Simulation summary

monoclinic NbSnS4 (C2/m), freestanding sheet, 1 monolayer / r²SCAN+D3(BJ) / average nearest-neighbor distance: 2.498 Å / vertical distance between the top and bottom atoms: 2.871 Å / lattice parameter a: 3.525 Å / unit cell dimension b: 6.429 Å
rhombohedral Pb3Sn2S2Se3(11-20) (R3m), 4.2 Å thick layer / r²SCAN / IP: 4.81 eV
orthorhombic Rb2SbF5(001) (Cmcm), 13.6 Å thick layer / HISS+SOC / IP: 7.43 eV
monoclinic Sn3PtS5Te3 (Cm) / rVV10 / DOS near EF (about ±0.4 eV): 0.236 states/eV per atom
monoclinic SrWO4 (P2/c) / PET-OMat-S (machine-learned potential) / volume per atom: 14.8 Å3/atom
monoclinic Y2ZnSi (C2/m) / HSE / calculated energy gap: 0.00 eV
rhombohedral NaAgF2 (R-3m) / GGA-PBEsol (remark: doubtful) / hole effective mass mh* harmonically averaged over directions: 1.360 m0
Nb4NiPt (P2/m) / optPBE-vdW / volume per atom: 16.5 Å3/atom